In3AlAs4 [P3m1] was studied in HSE06 hybrid DFT (remark: without LO-TO splitting), where its highest optical phonon frequency at Γ equals 356 1/cm.

Within PET-OMAD-S (machine-learned potential), orthorhombic Ti₂Cr [Cmcm] (remark: without LO-TO splitting) is found to have a highest optical phonon frequency at Γ of 270 1/cm.

triclinic PdSe₂Br₆ [P1̄] (at a pressure of 4 GPa) was studied in r2SCAN+D3(BJ) (remark: without LO-TO splitting), where its highest optical phonon frequency at Γ equals 289 1/cm.

rhombohedral CdPb₃S₃Se [R3m] was studied in r2SCAN meta-GGA (remark: without LO-TO splitting), where its highest optical phonon frequency at Γ equals 242 1/cm.

tetragonal SrAuCuGe₂ [I4̄m2] was studied in r2SCAN meta-GGA (remark: without LO-TO splitting), where its highest optical phonon frequency at Γ equals 207 1/cm.

monoclinic CaAs₂S₃O [Cm] was studied in DFT (PBEsol) (remark: without LO-TO splitting), where its highest optical phonon frequency at Γ equals 646 1/cm.

tetragonal MoAu₈ [I4/mmm] was studied in DFT (PBEsol) (remark: without LO-TO splitting), where its highest optical phonon frequency at Γ equals 164 1/cm.

Within HSE06 hybrid DFT, tetragonal PdNi₂Al [P4/mmm] (remark: without LO-TO splitting) is found to have a highest optical phonon frequency at Γ of 291 1/cm.